Q: What does ωB97X-D3(BJ) give for gaseous VCl3I⁺ (singlet, cation of: trichloroiodovanadium)?
A: The ZPE is 0.168 eV, the min. harmonic vib. freq. is 120 cm⁻¹ and the highest vibrational frequency in the harmonic approximation is 583 cm⁻¹.

Task: estimate the ωB97X-D3(BJ) result for gaseous SiH2(NiPr2) (name: (diisopropylamido)dihydridosilicon).
Answer: ZPE 5.787 eV

Task: estimate the ωB97X-D3(BJ) result for gaseous SnCl2(OMe)⁺ (singlet, cation of: dichloro(methoxo)tin).
Answer: ZPE 1.216 eV, min. harmonic vib. freq. 63 cm⁻¹ and highest vibrational frequency in the harmonic approximation 3199 cm⁻¹

Q: What does ωB97X-D3(BJ) give for gaseous GaCl2(NMe3)⁻ (singlet, anion of: dichloro(trimethylamine)gallium)?
A: The ZPE is 3.385 eV.

Task: estimate the ωB97X-D3(BJ) result for gaseous SiFI (name: fluoroiodosilylene).
Answer: ZPE 0.090 eV

Task: estimate the ωB97X-D3(BJ) result for gaseous Y(SiH3)Cl2 (name: dichloro(silyl)yttrium).
Answer: ZPE 0.692 eV, min. harmonic vib. freq. 29 cm⁻¹ and highest vibrational frequency in the harmonic approximation 2188 cm⁻¹

Task: estimate the ωB97X-D3(BJ) result for gaseous Mo(EtCp)2 (name: bis(ethylcyclopentadienyl)molybdenum).
Answer: ZPE 7.694 eV

Q: What does ωB97X-D3(BJ) give for gaseous BiBr3 (name: bismuth tribromide)?
A: The ZPE is 0.059 eV.

Q: What does ωB97X-D3(BJ) give for gaseous BiBr⁻ (doublet, anion of: bismuth monobromide)?
A: The ZPE is 0.012 eV and the harm. freq. is 189 cm⁻¹.

Task: estimate the ωB97X-D3(BJ) result for gaseous Cu(acac)2⁻ (singlet, anion of: bis(acetylacetonato)copper).
Answer: ZPE 6.067 eV

Q: What does ωB97X-D3(BJ) give for gaseous Si3H8⁺ (doublet, cation of: trisilane)?
A: The ZPE is 1.798 eV.

Q: What does ωB97X-D3(BJ) give for gaseous TiCl4(NH3)⁻ (doublet, anion of: amminetetrachlorotitanium)?
A: The ZPE is 1.185 eV.